Calculated properties

r²SCAN predicts that Ti₂MnCo (P4/mmm, tetragonal) has a mean Bader basin volume (Ti) of 9.8 Å³, a mean Bader basin volume (Mn) of 15.9 Å³ and a mean Bader basin volume (Co) of 16.6 Å³.